{"formula": "Ca3Ni4Si4N3", "sg": "I4/mmm", "xc": "DFT (r2SCAN)", "lowest antisite pair formation energy [eV]": 2.72}
{"formula": "YCu2Te3", "sg": "C2/m", "xc": "r²SCAN+rVV10", "remark": "another defect is cheaper", "lowest antisite pair formation energy [eV]": 1.11}
{"formula": "ZrTe4", "sg": "P4/mcc", "xc": "DFT (r2SCAN)", "lowest antisite pair formation energy [eV]": 3.76}
{"formula": "Lu2Ni2Al", "sg": "Immm", "case": "elements: metals", "xc": "DFT-PBEsol", "lowest antisite pair formation energy [eV]": 1.10}
{"formula": "ErTiGe", "sg": "P4/nmm", "xc": "DFT (r2SCAN)", "lowest antisite pair formation energy [eV]": 1.55}
{"formula": "Sr3Pd2Cu", "sg": "Pnma", "xc": "DFT (r2SCAN)", "lowest antisite pair formation energy [eV]": 0.24}
{"formula": "chalcopyrite copper aluminum diselenide", "xc": "DFT (r2SCAN)", "lowest antisite pair formation energy [eV]": 1.25}
{"formula": "Cs2Te3", "sg": "Immm", "case": "elements: metals", "xc": "r²SCAN+rVV10", "lowest antisite pair formation energy [eV]": 1.88}